Calculated properties

bare C54-TiSi2(001), surface Ti atom (bonded to 7 Si, and to N and Ta of the adsorbate; 0.1 Å above the adsorbate-free surface's top heavy atom) beside reacted Ta(NtBu)(NEt2)3 (split into C12H29N3Ta (on Si and Ti) and C4H10N (on Si and Ti)), coverage 0.64 per nm²
functional: r²SCAN+rVV10
remark: the thin slab distorts; the surface is metastable, as it has a lower form; other products may be lower
smallest bond length d(Ti–Si): 2.57 angstrom
length of the longest titanium–silicon bond: 2.81 angstrom
Ti(surface)-N(adsorbate) bond distance: 2.35 angstrom
Ti(surface)-Ta(adsorbate) bond distance: 3.32 angstrom